DFT results

LAK on r2SCAN geometries predicts that an In atom (neighbours O at 2.14, 2.15, 2.25 and 2.43 Å; nearest metal Zn at 2.86 Å; 3.22 Å from the defect) with the most spin in its sphere at an O vacancy holding one H (charge 0; as H on metal; the missing O was bonded to 2 In and 2 Zn; nearest metals Zn at 1.7 Å, Zn at 1.8 Å, Ga at 2.7 Å, In at 2.7 Å and Ga at 3.3 Å) in amorphous phase of InGaZnO4 (270 K/ps quench) (remark: not checked against measurements; a learned potential made the glass; it may ionize in a larger cell; the isotropic part lacks core polarization; this form is never the stable one in HSE06) has an A_iso(¹¹⁵In) of 7036 MHz, a principal hyperfine parameter Aii of ¹¹⁵In (smallest in magnitude) of 6969 MHz, a principal value of A(¹¹⁵In) with the second-largest magnitude of 6984 MHz and a largest-magnitude eigenvalue of the In-115 hyperfine matrix of 7156 MHz.

r2SCAN meta-GGA predicts that Bi diffusing by the vacancy mechanism in NiSi [#62] (substitutional on the Si site, paired with a Si vacancy, b < a < c setting) (remark: not checked against measurements) has an impurity–vacancy binding energy (positive if attractive) of 0.72 eV.

RPBE//r2SCAN+rVV10 predicts that the reaction CH3* + H* → CH4(g) (recombinative desorption) at two top atoms that face each other across a trough (In-CH3 and As-H) on otherwise clean InAs(110) (1.57 nm² cell) (remark: not checked against measurements) has a ΔE_rxn (separated products) of -1.21 eV, a reaction energy ΔE before by-product desorption, products adsorbed of -1.09 eV and an E_des (product) of -0.12 eV.

r2SCAN+rVV10 predicts that one He atom in CaMgSi2O6 with an amorphous structure (static, min.-energy site, 1 cell, d(center–nearest atom) = 2.9 Å in pristine glass, min. contact d(He···O) = 2.91 Å) (remark: a learned potential made the glass) has a He Bader charge of -0.01 e, a max. glass-atom displacement of 0.06 angstrom and an E_strain (glass) of 0.00 eV.

LAK on r2SCAN geometries predicts that an In atom (bonded to 5 O; to 6 O without the defect; 2.56 Å from the defect) at an O vacancy holding two H (charge 0; as two H on metals; the missing O was bonded to 4 In; nearest metals In at 2.1 Å, In at 2.2 Å, In at 2.4 Å, In at 2.6 Å and In at 3.8 Å) in amorphous In-Ga-Zn oxide (In:Ga:Zn = 3:1:1) (remark: such values missed their lab check, which had only other elements; a learned potential made the glass; the structure isn't a minimum in HSE06) has a C_Q(¹¹⁵In) of -190 MHz.

r2SCAN ΔSCF on HSE06 geometries predicts that a Ga atom (bonded to 4 O at 1.82 to 1.90 Å; 3.2 Å from the defect's centre; 3.5 Å into the amorphous InGaZn4O7 from the interface) at an O vacancy with added N (charge +2; spin moment 1 μB; 0.6 Å into the amorphous InGaZn4O7 from the interface) in a stack of amorphous Al2O3 film on amorphous InGaZn4O7 (remark: atoms' shifts narrowly missed their lab check; one small model of the interface; the mean of any spin-split line; includes a wider rearrangement of the stack) has a defect-induced shift in the Ga 2p binding energy of the same atom of 0.14 eV.

r2SCAN + T-matrix and Boltzmann transport gives an interstitial Si atom in corundum (Al2O3) (q = +2, n_def = 1 × 10²⁰ cm⁻³, no scattering by free carriers) (remark: this method missed its lab check on dopants that give free carriers; the defect's scattering is probably a little low) an average phonon-defect scattering rate at 2 THz due to force-constant changes only of 2.7 ns⁻¹, an average phonon-defect scattering rate at 3 THz due to force-constant changes only of 16 ns⁻¹, an average phonon-defect scattering rate at 4 THz due to force-constant changes only of 71 ns⁻¹, an average phonon-defect scattering rate at 6 THz due to force-constant changes only of 370 ns⁻¹, an average phonon-defect scattering rate at 8 THz due to force-constant changes only of 300 ns⁻¹ and an average phonon-defect scattering rate at 12 THz due to force-constant changes only of 280 ns⁻¹.

r2SCAN meta-GGA predicts that an O atom (of a hydroxyl; neighbours In at 2.22 Å (which has 6 O), In at 2.24 Å (7 O), In at 2.35 Å (6 O); H at 0.984 Å; 0.98 Å from the defect) at interstitial H (charge +1; as a hydroxyl; nearest metals Ga at 2.4 Å, In at 2.6 Å, In at 2.7 Å, In at 2.9 Å and Ga at 3.1 Å) in amorphous In-Ga oxide (In:Ga = 1:2) (remark: such values missed their lab check; a learned potential made the glass) has a nuclear quadrupole coupling constant C_Q of ¹⁷O of -5.35 MHz and an electric field gradient asymmetry parameter of 0.57.

DFT (PBEsol) gives diffusive transport of antimony in the bulk of rhodium (remark: the same calculation in r2SCAN missed its lab check) an energy penalty for substitutional occupancy by Sb relative to its most stable state there of 0.00 eV and an energy difference between the substitutional Sb–vacancy pair on Rh sites and the most stable state of Sb there of 1.60 eV.

HSE06 hybrid DFT gives a Zn atom occupying a Ga lattice site paired with a N atom occupying an O lattice site in β-Ga2O3 (charge +2, spin 1, on the Ga site with 4 O at a mean 1.84 Å and the O site with 3 Ga at a mean 1.91 Å, about C1 symmetry, nucleus: O with 2 Ga at 1.81 to 1.89 Å and 1 Zn at 1.86 Å, 2.96 Å from the atom with the most spin) (remark: the ground state is unsure) an atomic p spin population ρp (PAW sphere) of 0.020 electrons.

r2SCAN+rVV10 predicts that a short-circuited Rh(111)/wurtzite Al0.86Sc0.14N(0001)/Rh(111) capacitor (film 8 cation planes thick, ordered alloy with zigzag chains of the rarer cation, fcc Rh electrodes strained to fit it, ideal sharp interfaces, uniformly polarized single domain, at the interface the polarization points away from) (remark: not checked against measurements) has an interplanar distance from the film's interfacial cation layer to the nearest electrode plane of 2.52 angstrom, an out-of-plane buckling of the electrode's atomic layer adjacent to the film of 0.21 angstrom, a Bader charge per unit area of the electrode half nearer the interface of 1.82 e/nm², a Bader atomic charge averaged over the film's outermost N atoms of -1.95 e and a largest outward offset of the film's N from its terminal cation layer of 0.72 angstrom.

HSE06 hybrid DFT predicts that near-interface N vacancy in Si2N2O/Si(001) (d = 0.4 Å from interface 1 into a-Si2N2O, local coordination 3 × Si) (remark: one site in one model; one charge is only metastable; this method missed its lab check; includes rebonding) has a configuration-coordinate difference ΔQ between the +1 and 0 charge states of 10.5 amu^½ Å.

HSE06 on r2SCAN geometries predicts that an O atom (of a hydroxyl; neighbours Ga at 1.86 Å (which has 5 O), In at 2.26 Å (6 O); H at 0.982 Å; 0.98 Å from the defect) at interstitial H (charge +1; as a hydroxyl; nearest metals Ga at 2.3 Å, Ga at 2.5 Å, Ga at 2.7 Å, In at 2.9 Å and In at 3.1 Å) in amorphous ternary oxide containing indium and gallium in a mole ratio of 1 to 5 (remark: such values missed their lab check; a learned potential made the glass) has a nuclear quadrupole coupling constant C_Q of ¹⁷O of -5.29 MHz and an electric field gradient asymmetry parameter of 0.88.

HSE06-D3(BJ)//r2SCAN+rVV10 gives the etch step (*Ge)(*GeH)GeF2 + HF(g) + HF(g) → (*GeH)GeF3 + *GeH + HF(g) (HF breaking the Ge-Ge back bond, with a second HF as the proton's relay; once the site has reacted with 1 HF) on Ge(110):H (1 H per top Ge) (simulation box with 1.36 nm² in-plane area) (remark: r2SCAN+rVV10 missed its lab check on barriers; a higher saddle may lie on the way; the relay never takes the proton) an activation barrier relative to the adsorbed reactants of 1.85 eV, a transition-state energy relative to the separated reactants of 1.00 eV and a reverse barrier from an intermediate of 1.81 eV.

HSE06 ΔSCF on r2SCAN+rVV10 geometries predicts that an F atom (bonded to Si of the surface; F-surface Si 1.65 Å) of reacted SF6 (split into F4S (with no bond to the surface) and 2 × F (on Si)) on Si0.5Ge0.5(100) with Si–OH and Ge–H on every dimer, alternating sides along the dimer row (surface coverage 0.82 nm⁻²) (remark: its lab check passed, but had no case like this; one random arrangement of the alloy; other products may be lower) has a F 1s BE (vs. E_vac of the adsorbate-free surface, one-point calibration to experiment) of 690.10 eV.

LAK on r2SCAN geometries predicts that a Zn atom (bonded to 4 O; 3.87 Å from the defect) at an O vacancy holding one H (charge -1; as H on metal; the missing O was bonded to 2 In and 2 Zn; nearest metals Zn at 1.9 Å, In at 2.1 Å, Zn at 2.7 Å, In at 3.0 Å and Ga at 3.2 Å) in amorphous InGaZnO_x (In/Ga/Zn molar ratio 1/1/2) (remark: such values missed their lab check; a learned potential made the glass; metals trap two of the electrons, and in HSE06 such forms are almost never as stable as charge +1; the sign means little, as η is near 1) has a ⁶⁷Zn quadrupolar coupling constant C_Q of -11.0 MHz.